Task: estimate the DD-PBE0 result for an interstitial O2 molecule in amorphous In-Zn oxide (In:Zn = 1:1) (remark: a learned potential made the glass; not checked against measurements, and a related check on crystals missed).
Answer: standard deviation of the effective electron-electron correlation energy U over near-void sites 0.44 eV